First-principles data

## Hf2Nb3CN4 [Cm], shear strain of +1.5% between the [001] and [010] directions
DFT-PBEsol results
mean nearest-neighbor separation: 2.175 Å
shortest center-to-vertex distance in the N coordination polyhedron: 2.153 Å
longest N–X distance (X = first-shell neighbor): 2.369 Å

## KAuS5 [Ibam], shear strain of +1.2% between the [010] and [001] directions
DFT-PBE results
mean nearest-neighbor separation: 2.302 Å
shortest center-to-vertex distance in the Au coordination polyhedron: 2.320 Å
longest Au–X distance (X = first-shell neighbor): 2.320 Å

## Ba2TiO4 [I4/mmm], at the lattice parameters of Ba2HfO4
DFT-PBE results
mean nearest-neighbor separation: 2.255 Å
mean bond length between the Ti site and its 6 nearest neighbours: 2.055 Å

## CoPd [R-3m], on the lattice of CoCu
DFT-PBE results
mean nearest-neighbor separation: 2.496 Å
mean bond length between the Pd site and its 12 nearest neighbours: 2.530 Å